{"formula": "ordered Hf0.75Ti0.25S0.75Se1.25", "sg": "Pm, monoclinic", "case": "nanosheet, 1-layer slab", "xc": "r²SCAN+D3(BJ)", "cleaving energy [J/m²]": 0.35}
{"formula": "InSbS", "sg": "C2/m, monoclinic", "case": "nanosheet, 1-layer slab", "xc": "HSE06+D3", "cleaving energy [J/m²]": 0.21}
{"formula": "ZrTeSe4", "sg": "C2/m, monoclinic", "case": "nanosheet, 2L", "xc": "r²SCAN+D3(BJ)", "cleaving energy [J/m²]": 0.34}
{"formula": "ordered Zr0.75Ti0.25Se2", "sg": "R-3m, rhombohedral", "case": "nanosheet, 2L", "xc": "rev-vdW-DF2", "cleaving energy [J/m²]": 0.32}